Calculated properties

HISS + one-dimensional multiphonon theory with HSE06 coupling run on monoclinic HfO2 (P21/c, monoclinic), C_i defect, net spin 0 μB at charge 0 and 1 μB at charge -1, in a metastable form at charge 0 (remark: a lower electronic state was found; one charge is never the lowest (negative U); depends on where the coupling is taken; such values missed their lab check badly, and real capture can be far faster) finished: direct multiphonon capture cross-section at 300 K (electron capture at charge 0) = 8.6e-16 cm²
DD-r²SCAN + one-dimensional multiphonon theory with HSE06 coupling run on β-Si3N4, As_N defect, on the N site with 3 Si neighbours at a mean 1.74 Å, net spin 1 μB at charge -3 and 0 μB at charge -4 (remark: it has rearranged away from the named sites; one charge is never the lowest (negative U); an unsure charge correction; the repulsion is overstated; such values missed their lab check badly, and real capture can be far faster) finished: direct multiphonon capture cross-section at 300 K (electron capture at charge -3) = 3.3e-21 cm²